Calculated properties

formula; space group; method; alloy formation enthalpy from the I-4m2 parent compounds RbLiCdS2 and RbLiZnS2 [meV atom⁻¹]
Rb3Li3Zn2CdS6; F222; r2SCAN; -2.171